Formula; Space group; Case; Theory; DD-RSH-CAM driving force for photocatalytic hydrogen evolution at pH 7 [eV]; Energy of the water oxidation level at pH 7 relative to the DD-RSH-CAM valence band maximum [eV]; Limiting overpotential available for photocatalytic splitting of neutral water from DD-RSH-CAM [eV]
MgAlON; Pca21; (0 1 0)-oriented surface, against: water; band alignment in DD-RSH-CAM (as a correction to r2SCAN); 4.09; 0.32; 0.32